Calculated properties

PET-OMat-S (machine-learned potential) predicts that the (10-10) surface of 4H-SiC (P63mc) (8.0 Å film, hydrogen-capped) has a surface energy γ relative to the bulk crystal and gas-phase H₂ of -0.171 J/m².

DFT (LDA) gives the trigonal Sn₃Ge (112̄0) surface (#156) (9.1 Å thick hydrogen-passivated film) (remark: doubtful: it includes the strain energy of another functional's geometry) a surface energy γ relative to the bulk crystal and gas-phase H₂ of 0.366 J/m².